Simulation summary

* SrTl₂P₂ (strontium thallium phosphide) (space group P6₃/mmc, hexagonal): PET-OMAD-S+D3(BJ) (machine-learned potential) isotropic shear modulus μ (Hill approximation) 19.32 GPa, isotropic Young's modulus in the Voigt–Reuss–Hill (VRH) scheme 51.44 GPa, second-order elastic constant C11 92.37 GPa, second-order elastic constant C12 30.80 GPa, second-order elastic constant C13 30.65 GPa, second-order elastic constant C33 87.70 GPa